DFT results

tetragonal CuGaS2 (110) on top of orthorhombic Y3TaO7 (100) by r2SCAN+rVV10 with HSE06 band edges => valence offset (film less substrate) 1.56 eV, conduction offset (film less substrate) -1.32 eV